When tetragonal dirubidium manganese tetrachloride (Rb2MnCl4) (space group I4/mmm, No. 139) is calculated with DFT-LDA, the maximum local spin moment is 4.288 μB. In the lab, it shows an ordered moment of 4.4 μB (tetragonal, for Mn, 4.2 K).

We ran HSE06 hybrid DFT on the (101) face of tetragonal ZrCu2F8 (space group I422, No. 97) (4.7 Å thick) and found that its maximum local spin moment is 0.831 μB.

When elpasolite CrNaK2F6 is calculated with N12, the maximum local spin moment is 2.752 μB.

We ran PBEsol+U on the (010) face of orthorhombic CoAuK2O4 (space group Amm2, No. 38) (11.1 Å thick) and found that its maximum local spin moment is 1.704 μB.